First-principles data

r2SCAN meta-GGA gives the (001) face of tetragonal LaYPd5Si2 [P4/mmm, #123] a surface energy of 1.47 J/m2. r2SCAN meta-GGA gives monoclinic RbZr2S4 [P21/m, #11] a theoretical band gap of 0.00 eV. r2SCAN+rVV10 gives the (110) face of tausonite (strontium titanate) (remark: may be polar) a surface energy of 3.95 J/m2. r2SCAN meta-GGA gives He_i in tetragonal Hf2Ti6N8Te [I4/mmm, #139] a change of the cell's net moment with one He atom added of 0.00 μB. r2SCAN meta-GGA gives orthorhombic VAlB4 [Immm, #71] a volume of 8.2 Å³/atom. In experiments on ThAl2 (P6/mmm), the density is 6.85 g/cm³ (AlB2 type, powder, X-ray density). r2SCAN meta-GGA predicts that AlB2-type ThAl2 has a density of 6.75 g/cm³, a cohesive energy of 4.88 eV/atom and a states at Fermi level of 0.15 per eV per atom. an optimally tuned hybrid with spin-orbit coupling predicts that tetragonal Ag2CuPS4 [I-42m, #121] has a theoretical band gap of 2.27 eV. r2SCAN meta-GGA predicts that TiMnAs [Pnma] has a density of 6.74 g/cm³, a cohesive energy of 4.35 eV/atom and a states at Fermi level of 0.258 per eV per atom.